## a-InZnO (In:Zn = 1:2), Zn atom (bonded to 4 O; 3.53 Å from the defect) at interstitial H (charge -1; as H on metal; nearest metals Zn at 1.8 Å, In at 2.0 Å, Zn at 2.8 Å, Zn at 3.0 Å and In at 3.0 Å)
LAK on r2SCAN geometries results
remark: such values missed their lab check; a learned potential made the glass; usually not the lowest form at this charge
nuclear quadrupole coupling constant C_Q of ⁶⁷Zn: -15.0 MHz